Simulation summary

- hcp Al (space group #194): PBEsol bulk modulus B 79 GPa; vs experiment: Al (Fm-3m): bulk modulus 70 GPa